compound	symmetry	case	method	remark	γ_surf [J m-2]
CaLu₂O₄(1 0 0) slab	Pnma	-	r²SCAN	-	1.21
BiScTe3	R3m	(0001) surface	r²SCAN	-	0.07
CaAl₄O₇(1 0 0) slab	C2/c	-	r²SCAN	-	0.93
TaRu2	Pnma	(100) surface	r²SCAN	-	3.00
Fe₁₃Ge₂(3 1 0) slab	C2/m	-	r²SCAN	-	2.27
ThNiAl	P-62m	(20-21) surface, no spin	r²SCAN	-	1.52
defect chalcopyrite ZnIn₂Se₄(1 0 1) slab	-	-	r²SCAN	-	0.54
α-CuInSe₂(1 0 2) slab	-	-	r2SCAN+rVV10	-	0.59
Sr₂ZnS₃(1 1 1) slab	Pnma	-	r²SCAN	-	0.65
BaNb₄O₆(0 0 1) slab	P4/mmm	-	r²SCAN	-	1.13
CuInSnS₄(0 1 3) slab	Imma	-	r2SCAN+rVV10	may be polar	0.69
Ba3SrTa2O9	P63/m	(10-11) surface	r²SCAN	perhaps lowered by a distortion	1.00
LiTiPd₆(1 1 1) slab	Fm-3m	-	r²SCAN	-	1.52
ScMn₄Al₈(0 0 1) slab	I4/mmm	-	r²SCAN	-	1.73
YScSe₃(1 0 1) slab	Pnma	-	r²SCAN	-	0.62
LaZrSbO₆(0001) slab	P312	-	r²SCAN	perhaps lowered by a distortion	1.05